{"formula": "vacuum-separated HfO₂ (001) slab containing 5 cation layers and constructed from the monoclinic structure (space group P21/c)", "case": "bare surfaces", "xc": "LDA on r2SCAN+rVV10 geometries", "remark": "not checked against measurements", "E_surf (mean of both faces) [J/m²]": 1.98, "energy with respect to the bulk monoclinic (P21/c) phase [meV per cation]": 652.3, "abs(E_vac(top face) − E_vac(bottom face)) [eV]": 0.01}
{"formula": "an O vacancy with added 2 F near the interface of amorphous SiO2 on amorphous InGaZnO4", "case": "5.6 Å into the amorphous SiO2 from interface 1", "xc": "HSE06", "remark": "one site in one model; shallow levels aren't counted; the defect moves or rebonds away from this site", "stable charge state at the VBM of amorphous InGaZnO₄ [e]": 2, "q at EF = E_CBM of amorphous InGaZnO₄ [e]": 0.00}
{"formula": "zinc-blende Si₀.₅Ge₀.₅", "case": "Mnᵢ diffusion, an ordered alloy, path: the lowest for long-range travel, charge +1", "xc": "r2SCAN", "remark": "not checked against measurements", "diffusion barrier at -1.5% volume change under isotropic (hydrostatic) strain [eV]": 0.550, "diffusion barrier at +1.5% volume change under isotropic (hydrostatic) strain [eV]": 0.458, "lowest migration barrier over all orientations under -2% biaxial strain in the (001) plane [eV]": 0.580, "lowest migration barrier over all orientations under +2% biaxial strain in the (001) plane [eV]": 0.456, "minimum hopping barrier among orientations at ε = -1% under uniaxial stress σ ∥ [110] [eV]": 0.509, "minimum hopping barrier among orientations at ε = +1% under uniaxial stress σ ∥ [110] [eV]": 0.469}
{"formula": "the reaction Rh(acac)2* + O* → Rh(acac)* + CH3C(O)2CHC(CH3)O* on Rh(111)", "case": "acac: acetylacetonate", "xc": "rev-vdW-DF2", "remark": "close to its periodic image, so may depend on the cell's size; DFT didn't follow the whole path", "breaking Rh-O bond distance at the TS [angstrom]": 3.20, "carbon-oxygen distance in the activated complex (bond being formed) [angstrom]": 1.84, "absolute value of the transition-state imaginary frequency, frozen slab [cm^-1]": 303, "net Bader charge on the adsorbate in the activated complex [e]": -1.28, "ΔE_ZPE‡ for the forward reaction [eV]": -0.05}